Calculated properties

Compound  Space group  Case  Method  Remark  Result
tetragonal Rh-In-Sn compound Rh2In2Sn  P4/mbm, no. 127  (100) facet, 3.5-Å-thick slab  vdW-DF-cx  -  electron work function 4.30 eV
scheelite-type barium molybdate  -  Pb-for-Mo substitution, 1-in-4 replacement  TM  -  total magnetization of the cell 2 μB; largest local magnetic moment (spin contribution) 0.697 μB
hexagonal GeSb4Te7  P-3m1  Cu substituting for Sb (site 1 of 2), 25% Cu  r2SCAN+rVV10  -  calculated occupied-unoccupied gap 0.000 eV
monoclinic Mo3 S4 Ta1 Te4  Pm, no. 6  Sb-for-Te substitution (site 3 of 4), 1-in-8 replacement  rVV10  -  substitution energy E_sub 0.92 eV
monoclinic Mg-Au-Ag compound Mg2Au3Ag4  C2/m, no. 12  -  r2SCAN  -  lattice parameter a 9.396 angstrom; b-axis lattice constant 4.095 angstrom; c lattice constant 8.667 angstrom
orthorhombic strontium iridium indium antimonide Sr2Ir4InSb3  C222, no. 21  Sn-for-Sb substitution (4-fold site), 1-in-9 replacement  r2SCAN  -  lattice parameter a 6.282 angstrom; b-axis lattice constant 6.285 angstrom; c lattice constant 11.10 angstrom; average bond length at the dopant site (4 nearest neighbors) 2.709 angstrom; relative change in mean atomic volume 0.046 %
monoclinic MgGeN2 (magnesium germanium nitride)  P21/c, no. 14  (001) facet, 8.3-Å-thick slab  HSE06  -  ionization potential 5.59 eV
tetragonal Ca-Ir-Zn-Ga compound Ca2Ir4ZnGa3  P-4m2, no. 115  -  r2SCAN  -  N(E) within ~0.4 eV of EF 0.357 states/eV per atom
TiRhCu2  I4/mmm  -  PBEsol  -  N(E) within ~0.4 eV of EF 0.413 states/eV per atom
SrIrGe3  I4mm  -  LDA  doubtful: it includes the strain energy of another functional's geometry  ΔEf -0.61 eV per atom
21R-silicon carbide  R3m, no. 160  Bi-for-Si substitution (site 2 of 7), dopant: Bi, 4.76%  r2SCAN  doubtful  total magnetization of the cell 0.500 μB; largest local magnetic moment (spin contribution) 0.053 μB
monoclinic Mo1 Nb1 S2 Se2  C2/m, no. 12  nanosheet, number of layers: 2  HSE06+D3(BJ)  -  calculated VBM–CBM gap 0.00 eV
hexagonal cobalt hafnium germanide Co6HfGe4  P-6m2, no. 187  -  r2SCAN  -  ΔEf -0.17 eV per atom
Fe4Pt4Ni  I4/mmm  -  PBEsol  -  elastic stiffness coefficient c13 196.8 GPa; elastic stiffness coefficient c33 261.6 GPa; elastic stiffness coefficient c44 90.76 GPa; largest local magnetic moment (spin contribution) 2.864 μB; Voigt-Reuss-Hill Poisson ratio ν_VRH 0.373; aggregate compressional wave velocity VP 4.526 km s⁻¹
Mg2LaZnP3  P63/mmc  As substituting for P (3-fold site), 1 in 18  MACE-MPA-0 (machine-learned potential)  -  substitution energy E_sub 0.10 eV
monoclinic magnesium lanthanum copper silicide MgLaCu2Si2  C2/m, no. 12  Pt-for-Cu substitution, 1-in-8 replacement  PBEsol  -  N(E) within ~0.4 eV of EF 0.368 states/eV per atom